Calculated properties

hybrid DFT (HSE06) predicts that TlBiS2 [Fd-3m] has a calculated band gap of 0.47 eV. Experimentally, TlBiS2 (R-3m) has a band gap of 0.4 eV.
DFT (r2SCAN) predicts that Ca3Co(CN)3 [P63/m] has a wavenumber of the strongest IR band of 1720 cm-1, an integrated intensity of the strongest infrared band of 8312 km/mol per formula unit, a summed intensity of all IR-active modes per unit volume of 79.43 km/mol per Å³, a strongest IR peak intensity normalized to the sum of all IR intensities of 69 % and an ω_max(Γ) without LO-TO splitting of 1799 cm-1.
DFT (PBEsol) gives NiAs-type TiAs [P6_3/mmc, #194] an electron-phonon-coupling-weighted log-average phonon energy of 19.9 meV, a twice the first moment of the Eliashberg function α²F(ω) of 197 meV² and a μ₀H_c(0 K) of 0 mT.
r2SCAN+rVV10 predicts that K2PtAs2 [Cmcm] has a V/N of 27.3 Å3/atom.
DFT (r2SCAN) predicts that Sn2Sr3N2 [P2_1/m, #11] has a formation enthalpy of -0.71 eV atom⁻¹.
r2SCAN, from the optical spectrum gives Pd2B [Pnnm, #58] a Drude plasma frequency of 5.82 eV.
DFT (r2SCAN) predicts that Zr8P7 [Fm-3m, #225] has a solar-weighted absorptance of a planar surface of 43 %, a plasmonic figure of merit −ε′/ε″ at 633 nm of 0.37, a reflectivity R(λ = 633 nm) of 56 %, a polarised reflectance contrast ΔR at 633 nm of 0 points and an intermediate-to-maximum principal plasma frequency ratio of 1.
Boltzmann equation in PET-MAD, on a structure that the potential relaxed and DFT didn't gives BaCd2P2 [P-3m1] (temperature: 300) a relative weight of the Wigner coherence term in κ_lat at 300 K (BTE with an ML interatomic potential) of 1 %, a four-phonon scattering rate normalized to the total rate for heat-carrying phonons at 300 K (BTE with MLP force constants) of 21 % and a phonon mean-free-path at a normalised accumulated thermal conductivity of 0.5 at 300 K (Peierls–Boltzmann equation, ML interatomic potential) of 41.7 nm.
DFT (r2SCAN) gives NbIrBa2O6 [P4/mmm, #123] a formation enthalpy of -2.57 eV atom⁻¹.
hybrid DFT (HSE06) gives PbFCl-type LaOCl a calculated direct band gap of 5.68 eV.
DFT (r2SCAN) predicts that AlZnMg [P-62m, #189] has a net magnetic moment μ of 0.00 μB/atom.
r2SCAN+rVV10 gives BiCaLi [Pnma, #62] a lowest optic-mode frequency ω_opt,min of 50 cm-1, a maximum zone-center phonon frequency with LO-TO splitting of 352 cm-1 and a vibrational frequency of calcium moving in phase with its own copies of 156 cm-1.
DFT (r2SCAN) gives Ag2Ga [P-6m2] a net magnetic moment μ of 0.00 μB/atom.
DFT (PBE) predicts that Mo2TiC [I4/mmm, #139] has a mass density of 7.67 g/cm³, a formation energy ΔEcp relative to the most competing phases of 60 meV atom⁻¹, an E_coh per atom of 6.80 eV atom⁻¹ and a Fermi-level density of states of 0.32 per eV per atom.
r2SCAN+rVV10 with independent particles and HSE06's gap, at 589 nm predicts that SnK2I4 [C2/m, #12] has a Δn at 589 nm (for hν < direct Eg) of 0.168 and a refractive index at 589 nm (for photon energies below the direct gap) of 2.13.
DFT (r2SCAN) gives WGeSi [P4/nmm, #129] a V/N of 15.0 Å3/atom.